Calculated properties

crystal  symmetry  system  theory  remark  result
ordered CaS$_{0.5}$Te$_{0.5}$  R3m  -  HSE12s  -  computed minimum vertical band gap 2.946 eV
Rb$_2$LiAgThO$_4$  Cm  -  HSE06  -  computed energy gap 3.66 eV
fluorite-type MgF$_2$  -  -  WC  doubtful: it includes the strain energy of another functional's geometry  energy difference ΔE vs. the rutile-type polymorph 132.8 meV per atom
MgSc$_2$Al  Fm$\bar{3}$m  -  PBEsol  -  electron-phonon resistivity at 300 K 23.4 μΩ cm
CaGeN  P4/nmm  -  r²SCAN  -  atomic volume 15.9 Å3/atom
SiSn  P63mc  -  HSE06  -  atomic volume 27.1 Å3/atom
HfGe  P63/mmc  started as wurtzite  RPA@r2SCAN  -  formation energy -0.20 eV per atom
ZrPd2  I4/mmm  -  r²SCAN  without LO-TO splitting  highest optical phonon frequency at Γ 179 cm⁻¹
ZnCd2O3  Cc  -  r²SCAN  doubtful: the gap is so narrow that the bands may be inverted  electron effective mass m* 0.06 m_e
BaZnGa$_2$Mg  I$\bar{4}$m2  -  BEEF-vdW  -  DOS near E$_F$ (about ±0.2 eV) 0.465 states/eV per atom
GeIn$_2$Te$_4$  R$\bar{3}$m  -  optB88-vdW  doubtful: it includes the strain energy of another functional's geometry  formation energy -0.20 eV per atom
Au$_3$LiZn$_2$  P4/mmm  -  AM05  -  DOS near E$_F$ (about ±0.4 eV) 0.260 states/eV per atom
HfNbTa$_2$C$_4$  P2/m  -  HSEsol+SOC  -  DOS near E$_F$ (about ±0.2 eV) 0.244 states/eV per atom
InGa$_3$P$_3$Sb  R3m  -  PBEsol  -  lowest ω$_{opt}$(Γ) (< 0 if imaginary) 42.29 cm⁻¹
Ge$_4$SnSSe$_4$  R3m  +2.25% [1$\bar{1}$00] uniaxial strain, lateral dimensions fixed  r²SCAN  -  elastic strain energy 3.343 meV per atom; uniaxial stress (+ tensile, − compressive) 1.909 GPa
Mg$_2$PbSnSe$_4$  Pmm2  -  r2SCAN+rVV10  -  electron effective mass m* 0.21 m_e
TiCr$_5$Ga$_2$  P$\bar{4}$m2  -  r²SCAN  -  computed energy gap 0.00 eV
Ti3Pt2Al  P4/mmm  -  HSE06  -  lowest ω$_{opt}$(Γ) (< 0 if imaginary) 65.20 cm⁻¹
LuCr$_2$Si$_2$  I4/mmm  -  PET-OMat-S (machine-learned potential)  without LO-TO splitting  highest optical phonon frequency at Γ 437 cm⁻¹
Ta$_5$Zr  Cmmm  constrained to the Ta$_5$Nb lattice  HSE06  without LO-TO splitting  highest optical phonon frequency at Γ 187 cm⁻¹
HfTa$_2$TiN$_2$  Pm  -  PBEsol  -  atomic volume 13.2 Å3/atom
AgGaGeO$_4$  I$\bar{4}$  -  r²SCAN  -  computed energy gap 1.62 eV
NaCl-type CdS  -  +0.5% uniaxial deformation along [110]  PET-MAD-S 1.6+D3(BJ) (machine-learned potential)  -  elastic strain energy 0.137 meV per atom; uniaxial stress (+ tensile, − compressive) 0.466 GPa
InGaSSe  P6$_3$mc  -  MACE-MPA-0+D3(BJ) (machine-learned potential)  -  Voigt–Reuss–Hill shear modulus 16.48 GPa; Hill-averaged Young's modulus 41.48 GPa; c$_{11}$ 72.93 GPa; c$_{12}$ 28.34 GPa; c$_{13}$ 9.06 GPa; c$_{33}$ 39.11 GPa
ordered MoSi$_{0.5}$Ge$_{1.5}$  Cm  -  HISS+SOC  doubtful: the average over energy may be far from the value at the Fermi level itself, and can even change the other way  DOS near E$_F$ (about ±0.2 eV) 0.050 states/eV per atom
LaMo$_2$Sn$_2$C  P4/mmm  -  HSE12s  -  bulk modulus 151 GPa
CaSnCl4  C2/m  on the lattice of CaSnBr4  HSE06  -  computed minimum vertical band gap 4.086 eV
LuBiO$_4$  P2/c  -  r²SCAN  -  mass per unit volume 9.818 g cm⁻³; average nearest-neighbor distance 2.085 angstrom; cell length a 5.183 angstrom; cell length b 5.414 angstrom; length of lattice vector c 5.404 angstrom; ∠(a, c) of the conventional cell 92.25 °
tetragonal YBaTe2  P4/mmm  -  LAK  -  atomic volume 37.7 Å3/atom
VCoGe  P63/mmc  -  r²SCAN  without LO-TO splitting  highest optical phonon frequency at Γ 300 cm⁻¹
CsLaIn$_2$I$_6$  R3  -  PET-OMAD-S+D3(BJ) (machine-learned potential)  -  c$_{11}$ 13.80 GPa; c$_{12}$ 14.38 GPa; c$_{13}$ 10.31 GPa; c$_{33}$ 10.65 GPa; c$_{44}$ 0.96 GPa
orthorhombic Ca4RuIrRh2N4  Fmmm, no. 69  -  LDA  doubtful: it includes the strain energy of another functional's geometry  formation energy -0.94 eV per atom